{"formula": "alpha-Al2O3", "sg": "R-3c", "case": "interstitial Co, charge +2, spin 3/2, about Ci symmetry, nucleus: O with 4 Al at 1.90 to 2.09 Å and 1 Co at 1.98 Å, 1.98 Å from the atom with the most spin, mean of 2 alike", "xc": "r2SCAN on HSE06 geometries", "eQV_zz/h at the ¹⁷O nucleus [MHz]": 1.90, "Voronoi atomic spin population ρ [electrons]": 0.075}
{"formula": "monoclinic O₂Zr", "sg": "P2₁/c, monoclinic", "case": "Os replacing Zr (OsZr), charge -3, spin 1/2, about C1 symmetry, nucleus: O with 1 Os at 2.01 Å and 3 Zr at 2.09 to 2.24 Å, 2.01 Å from the atom with the most spin", "xc": "r2SCAN on HSE06 geometries", "remark": "this charge is never the stable one; the sign means little, as η is near 1", "eQV_zz/h at the ¹⁷O nucleus [MHz]": 1.79}
{"formula": "zircon (O₄SiZr)", "case": "F-P pair (FO–PSi), charge +1, spin 1/2, about Cs symmetry, nucleus: O with 1 Si at 1.65 Å and 2 Zr at 2.18 to 2.25 Å, 2.57 Å from the atom with the most spin", "xc": "r2SCAN on HSE06 geometries", "remark": "this charge is never the stable one", "eQV_zz/h at the ¹⁷O nucleus [MHz]": 2.83, "Voronoi atomic spin population ρ [electrons]": 0.066}
{"formula": "hafnon (HfO₄Si)", "case": "Al-H pair (Al_{Si}–Hᵢ), charge +1, spin 1/2, about C1 symmetry, nucleus: O with 1 Si at 1.63 Å and 2 Hf at 2.11 to 2.31 Å, 2.83 Å from the atom with the most spin", "xc": "hybrid DFT (HSE06)", "remark": "the sign means little, as η is near 1", "eQV_zz/h at the ¹⁷O nucleus [MHz]": 2.95, "η": 0.94}
{"formula": "monoclinic HfO2", "sg": "P21/c", "case": "interstitial Ag, charge 0, spin 1/2, about C1 symmetry, nucleus: O with 3 Hf at 2.03 to 2.15 Å, 2.56 Å from the atom with the most spin", "xc": "PBEsol on HSE06 geometries", "remark": "this charge is never the stable one; the sign means little, as η is near 1", "eQV_zz/h at the ¹⁷O nucleus [MHz]": 0.66}
{"formula": "hafnium zirconium oxide HfZrO₄", "sg": "Pc, monoclinic", "case": "Sc-vacancy pair (ScHf–VO), polar orthorhombic phase, Hf and Zr in alternate (001) planes, charge +2, spin 1/2, on the O site with 2 Hf and 1 Zr at a mean 2.11 Å, about C1 symmetry, nucleus: O with 1 Hf at 2.06 Å, 1 Sc at 2.10 Å and 1 Zr at 2.20 Å, 2.72 Å from the atom with the most spin", "xc": "DD-PBE0 on HSE06 geometries", "remark": "the sign means little, as η is near 1", "eQV_zz/h at the ¹⁷O nucleus [MHz]": 1.01}
{"formula": "alpha-quartz SiO2", "sg": "P3221", "case": "C on Si's site next to Hf on Si's site, charge +1, spin 1/2, about C1 symmetry, nucleus: O with 1 C at 1.30 Å and 1 Si at 1.69 Å, 2.74 Å from the atom with the most spin", "xc": "r2SCAN on HSE06 geometries", "eQV_zz/h at the ¹⁷O nucleus [MHz]": -8.81, "Voronoi atomic spin population ρ [electrons]": 0.014}
{"formula": "MgO", "sg": "Fm-3m", "case": "Ti on Mg's site next to a vacancy of Mg, charge +1, spin 1/2, about Cs symmetry, nucleus: O with 5 Mg at 2.01 to 2.05 Å, 3.05 Å from the atom with the most spin", "xc": "r2SCAN on HSE06 geometries", "remark": "HSE06, which gave the structure, may spread the hole too far", "eQV_zz/h at the ¹⁷O nucleus [MHz]": 0.88, "Voronoi atomic spin population ρ [electrons]": 0.063}